Crystal & Symmetry & System & Functional & Remark & Result \\
\hline
Fe6ZnInN2 & Fm-3m & - & r2SCAN+rVV10 & - & density 8.02 g/cm³; energy above competing phases 52 meV/atom; cohesive energy 4.39 eV/atom; states at Fermi level 0.74 per eV per atom \\
YSbSe3 & R3m & - & r2SCAN+rVV10 & - & density 5.37 g/cm³; energy above competing phases 52 meV/atom; cohesive energy 4.23 eV/atom \\
Al3O3N & R-3m & neutral vacant aluminum site & r2SCAN & - & change of the net moment by a vacancy 2.68 μB \\
Ca2TiRuO6(001) slab & P21/c & slab: large & r2SCAN & - & adsorption energy of H2O by r2SCAN -1.08 eV; adsorption energy of NH3 by r2SCAN -1.61 eV; adsorption energy of H2O less that of NH3 by r2SCAN 0.529 eV \\
NbP(103) slab & I41md & - & r2SCAN & - & surface energy 2.30 J/m2 \\
BiAs & R3m & - & r2SCAN & - & energy of the cheapest swap of two unlike atoms 0.59 eV \\
PbDyCuSe3 & Pnma & - & a search for surface states (r2SCAN) & 4f levels left out & calculated semilocal surface band gap 0.93 eV \\
Sr3Ti3O8(001) slab & P4/mmm & - & r2SCAN & - & adsorption energy of whole H2 in r2SCAN -0.22 eV \\
In3GaBi4 & P-43m & nitrogen interstitial defect & r2SCAN+rVV10 & - & volume that one added N atom takes up -85.9 Å³; change of the cell's net moment with one N atom added 0.00 μB \\
Ag2BeSnTe4(111) slab & I-42m & - & r2SCAN+rVV10 & - & surface energy 0.43 J/m2 \\
Y2BiO2(105) slab & I4/mmm & - & r2SCAN & - & work function 3.71 eV \\
Hf4TiN5 & C2/m & - & r2SCAN & - & density 12.28 g/cm³; energy above competing phases 37 meV/atom; cohesive energy 7.29 eV/atom; states at Fermi level 0.34 per eV per atom \\
Sr4Ta6O19(100) slab & I23 & - & HSE06, as a correction to r2SCAN+rVV10 & about 0.6 eV less on a face of like energy & ionisation energy by HSE06 8.00 eV; electron affinity by HSE06 4.20 eV \\
TaRuSi & Ima2 & - & r2SCAN & - & density 11.83 g/cm³; energy above competing phases 28 meV/atom; cohesive energy 6.96 eV/atom; states at Fermi level 0.58 per eV per atom \\
Zn4SeS3 & P-43m & - & r2SCAN & - & bulk modulus 75 GPa \\
rutile GeO2 & P42/mnm & Ga on Ge's site & the study of a defect (r2SCAN, against HSE06's band edges, with one trapped carrier's self-interaction removed) & - & defect's formation energy in mid-gap, under the growth that favours it 0.69 eV \\
Zr8NbSi7O32 & I-4 & - & r2SCAN & - & volume 10.1 Å³/atom \\
LaCuW2O8 & P-1 & - & a fit to the RPA's screening (on r2SCAN's bands) & - & inverse range of the screening 1.36 Å⁻¹ \\
Ga2SnTe & I-42d & - & r2SCAN+rVV10 & - & density 5.43 g/cm³; energy above competing phases 41 meV/atom; cohesive energy 3.18 eV/atom \\
Zr2CBi2 & R-3m & - & r2SCAN+rVV10 & - & volume 22.6 Å³/atom \\
Na2TiP2 & Ibam & - & r2SCAN & - & electron effective mass 1.69 m_e \\
CaMg5P4 & P-3m1 & - & HSE06 & - & volume 20.4 Å³/atom \\
YCuZnAs2 & P3m1 & - & r2SCAN+rVV10 & - & bulk modulus 90 GPa \\
MgCd2Se3 & Imm2 & - & r2SCAN & - & shear modulus 16 GPa; Young's modulus 43 GPa \\